1. TiSi2 (Cmcm), off-center F on Si's site, the 4c Si site whose nearest neighbor is Si at 2.38 Å: r2SCAN (remark: not checked against measurements) formation energy above that of the most favorable F site, at the Ti-rich extreme where the formation energy of a native defect falls to zero 0.00 eV, formation energy above that of the most favorable F site, at the Si-rich extreme where the formation energy of a native defect falls to zero 0.72 eV, relative formation energy of F (most stable site = 0) at chemical potentials midway between the two limits 0.00 eV